We ran HSE06 on CaO9Zr4 (#12) (remark: or more) and found that its HSE06 electron effective mass along the heaviest direction is 50 m_0.
When IrPr2Si2 (#12) is calculated with r²SCAN, the mean atomic volume is 22.1 Å^3/atom.
When Al3NiTi2 (#194) is calculated with r²SCAN, the crystal elongation from the Wulff construction is 1.17, the degree of flatness of the equilibrium particle shape is 1, the relative area of the most exposed facet family in the Wulff construction is 29 %, the average surface energy γ_avg of the Wulff particle is 1.938 J/m2, the 5 nm particle formation energy is -0.323 eV/atom and the sphericity of the equilibrium crystal shape is 0.97.
We ran r2SCAN+U on NdO3V (#11) and found that its ΔHf is -3.22 eV/atom.
We ran r2SCAN+U on Na2NiO4Si (#7) and found that its maximum on-site magnetic moment is 1.66 Bohr magnetons, its magnetization is 0.00 T and its E(lowest non-FM order) − E(FM) is -1 meV per magnetic atom.
We ran r2SCAN+rVV10 on CaSc2O4 (Fd-3m) and found that its ρ is 3.49 g/cm3, its energy above the lowest-energy combination of other phases is 40 meV/atom and its E_coh is 6.86 eV/atom. As measured, CaSc2O4 (Pnma) has a density of 3.89 g/cm³.
We ran LDA on CaGa5 (#191) and found that its ΔHf is -0.20 eV/atom.
When C8F12PtS4 (#14) is calculated with r2SCAN+D4, the ρ is 2.97 g/cm3 and the energy above the lowest-energy combination of other phases is 162 meV/atom.
When BiS6Sc3 (#11) is calculated with r2SCAN+D4, the shear modulus G is 38 GPa and the elastic modulus (E) is 97 GPa.
When a (110)-oriented L21 GaHfNi2 surface is calculated with RPBE, the ΔE_ads of undissociated NH3 at the RPBE level is -0.98 eV.
When Ca3Cs4F10 (#139) is calculated with r²SCAN, the mean atomic volume is 19.7 Å^3/atom.
We ran r2SCAN+rVV10 on CuSb3Sn2 (#119) and found that its net magnetic moment μ is 0.00 μB/atom.
We ran r²SCAN on Hf4OZn2 (#12) and found that its mean atomic volume is 16.8 Å^3/atom.
When chalcopyrite copper aluminum ditelluride is calculated with DD-r2SCANH with spin-orbit coupling, the calculated bandgap energy is 2.17 eV. Experimentally, it has a band gap of 2.06 eV (approximate).
We ran r2SCAN0 on cubic SrF2 (Fm-3m) and found that its calculated bandgap energy is 10.22 eV.
When Sn as a dilute alloying solute in C49 zirconium disilicide is calculated with GGA-PBEsol, the tin heat of solution is 0.50 eV, the enthalpy of dissolution per Sn atom at saturation is 0.50 eV and the Sn-induced volume change per dopant atom is 8.6 Å^3.